DFT results

Ga6In2As7Sb (space group Cm, No. 8) was studied in HSE06, where its density equals 5.389 g/cm³, its mean distance to the nearest neighbour equals 2.494 Å, its lattice constant a equals 13.55 Å, its lattice constant b equals 8.243 Å, its lattice constant c equals 7.143 Å and its β of the conventional cell equals 90.11 °.
Hf2TaW3Sn2 (space group Cm, No. 8) was studied in PBEsol, where its density equals 14.78 g/cm³, its mean distance to the nearest neighbour equals 2.767 Å, its lattice constant a equals 9.027 Å, its lattice constant b equals 6.774 Å, its lattice constant c equals 10.01 Å and its β of the conventional cell equals 103.1 °.
Zn2SnSeS3 (space group Cm, No. 8) was studied in HSE06, where its density equals 4.311 g/cm³, its mean distance to the nearest neighbour equals 2.382 Å, its lattice constant a equals 7.754 Å, its lattice constant b equals 7.858 Å, its lattice constant c equals 5.370 Å and its β of the conventional cell equals 91.08 °.
Au6In2BiSb3 (space group Pm, No. 6) was studied in r2SCAN, where its density equals 11.62 g/cm³, its mean distance to the nearest neighbour equals 2.829 Å, its lattice constant a equals 7.624 Å, its lattice constant b equals 5.586 Å, its lattice constant c equals 7.664 Å and its β of the conventional cell equals 119.6 °.
Within r2SCAN, RuCoCu4Au3 (space group Imm2, No. 44) is found to have a density of 13.23 g/cm³, a mean distance to the nearest neighbour of 2.558 Å, a lattice constant a of 3.743 Å, a lattice constant b of 8.303 Å, a lattice constant c of 8.117 Å and a mean distance from Au to its 12 nearest neighbours of 2.750 Å.
Hg2MgZn7Se2Te8 (space group Cm, No. 8) was studied in PBEsol, where its density equals 6.010 g/cm³, its mean distance to the nearest neighbour equals 2.605 Å, its lattice constant a equals 35.37 Å, its lattice constant b equals 4.322 Å, its lattice constant c equals 7.472 Å and its β of the conventional cell equals 94.10 °.
ScInMnMoO6 (space group R3, No. 146) was studied in r2SCAN, where its density equals 5.696 g/cm³, its mean distance to the nearest neighbour equals 2.065 Å, its lattice constant a equals 5.375 Å, its lattice constant c equals 14.22 Å, its mean distance from Sc to its 6 nearest neighbours equals 2.141 Å and its mean distance from In to its 6 nearest neighbours equals 2.195 Å.
Within HSE06, caesium dichlorobromide (space group P6_3/mmc, No. 194) is found to have a density of 2.264 g/cm³, a mean distance to the nearest neighbour of 2.675 Å, a lattice constant a of 5.713 Å, a lattice constant c of 14.72 Å and a mean distance from Cl to its nearest neighbour of 2.386 Å.
Within PBEsol, HfTaNb2Ni4Si8 (space group I4mm) is found to have a density of 7.597 g/cm³, a mean distance to the nearest neighbour of 2.441 Å, a lattice constant a of 5.052 Å, a lattice constant c of 17.21 Å, a mean distance from Hf to its 12 nearest neighbours of 2.764 Å and a mean distance from Ta to its 12 nearest neighbours of 2.764 Å.
Pb3GeSi4C4Sn4 (space group C2) was studied in r2SCAN, where its density equals 6.814 g/cm³, its mean distance to the nearest neighbour equals 2.192 Å, its lattice constant a equals 7.765 Å, its lattice constant b equals 10.65 Å, its lattice constant c equals 7.842 Å and its β of the conventional cell equals 92.79 °.
ZrTiV4Ge4 (space group P4/m, No. 83) was studied in r2SCAN, where its density equals 6.941 g/cm³, its mean distance to the nearest neighbour equals 2.552 Å, its lattice constant a equals 6.757 Å, its lattice constant c equals 3.319 Å, its mean distance from Ti to its 4 nearest neighbours equals 2.597 Å and its mean distance from Zr to its 4 nearest neighbours equals 2.687 Å.
Ta2NiRh3 (space group C2) was studied in PBEsol, where its density equals 14.06 g/cm³, its mean distance to the nearest neighbour equals 2.672 Å, its lattice constant a equals 4.619 Å, its lattice constant b equals 8.341 Å, its lattice constant c equals 4.615 Å and its β of the conventional cell equals 104.3 °.
Within rev-vdW-DF2, Ga4Ge4Te3S (space group Pm, No. 6) is found to have a density of 5.046 g/cm³, a mean distance to the nearest neighbour of 2.497 Å, a lattice constant a of 6.953 Å, a lattice constant b of 4.035 Å, a lattice constant c of 11.77 Å and a β of the conventional cell of 101.1 °.
CaLa2Ag5Au (space group Amm2, No. 38) was studied in r2SCAN, where its density equals 7.977 g/cm³, its mean distance to the nearest neighbour equals 2.891 Å, its lattice constant a equals 3.732 Å, its lattice constant b equals 14.25 Å, its lattice constant c equals 8.254 Å and its mean distance from Ag to its 3 nearest neighbours equals 2.737 Å.
YScTaNbO8 (space group P2, No. 3) was studied in r2SCAN, where its density equals 6.094 g/cm³, its mean distance to the nearest neighbour equals 1.960 Å, its lattice constant a equals 4.985 Å, its lattice constant b equals 5.658 Å, its lattice constant c equals 5.183 Å and its β of the conventional cell equals 93.27 °.
Within r2SCAN, Ni6Sn4InBi (space group Amm2, No. 38) is found to have a density of 9.156 g/cm³, a mean distance to the nearest neighbour of 2.569 Å, a lattice constant a of 5.076 Å, a lattice constant b of 11.96 Å, a lattice constant c of 6.875 Å and a mean distance from In to its 6 nearest neighbours of 2.655 Å.
HfZrCo2Ni2In2 (space group P-4m2, No. 115) was studied in r2SCAN, where its density equals 9.852 g/cm³, its mean distance to the nearest neighbour equals 2.714 Å, its mean distance from Hf to its 8 nearest neighbours equals 2.708 Å and its mean distance from Zr to its 8 nearest neighbours equals 2.730 Å.
Hf3CoPt2Ge3 (space group Amm2, No. 38) was studied in r2SCAN, where its density equals 13.74 g/cm³, its mean distance to the nearest neighbour equals 2.534 Å, its lattice constant a equals 3.886 Å, its lattice constant b equals 11.63 Å, its lattice constant c equals 6.428 Å and its mean distance from Pt to its 12 nearest neighbours equals 2.863 Å.
Cr7NiMo8B8 (space group Cm) was studied in r2SCAN, where its density equals 8.267 g/cm³, its mean distance to the nearest neighbour equals 2.179 Å, its lattice constant a equals 7.550 Å, its lattice constant b equals 7.522 Å, its lattice constant c equals 9.032 Å and its β of the conventional cell equals 90.06 °.
CaSn2Ge2O9 (space group C2) was studied in HSE06, where its density equals 4.950 g/cm³, its mean distance to the nearest neighbour equals 1.885 Å, its lattice constant a equals 7.470 Å, its lattice constant b equals 11.52 Å, its lattice constant c equals 5.008 Å and its β of the conventional cell equals 118.1 °.
Within r2SCAN, Nb3VO8 (space group Pm, No. 6) is found to have a density of 5.081 g/cm³, a mean distance to the nearest neighbour of 1.965 Å, a lattice constant a of 4.931 Å, a lattice constant b of 3.068 Å, a lattice constant c of 9.886 Å and a β of the conventional cell of 90.88 °.
Within PBEsol, MnCo3Ni4Al8 (space group I4/mmm, No. 139) is found to have a density of 6.115 g/cm³, a mean distance to the nearest neighbour of 2.454 Å, a lattice constant a of 5.751 Å, a lattice constant c of 11.21 Å, a mean distance from Mn to its 12 nearest neighbours of 2.582 Å and a mean distance from Co to its 12 nearest neighbours of 2.581 Å.
Ga5Sb3Se3 (space group Pmm2, No. 25) was studied in r2SCAN, where its density equals 5.106 g/cm³, its mean distance to the nearest neighbour equals 2.477 Å, its lattice constant a equals 4.163 Å, its lattice constant b equals 12.41 Å, its lattice constant c equals 5.983 Å and its mean distance from Ga to its 4 nearest neighbours equals 2.564 Å.
Within HSE06, lithium aluminum selenide (space group I-42d, No. 122) is found to have a density of 3.442 g/cm³, a mean distance to the nearest neighbour of 2.434 Å, a lattice constant a of 5.863 Å, a lattice constant c of 10.77 Å and a mean distance from Se to its 4 nearest neighbours of 2.474 Å.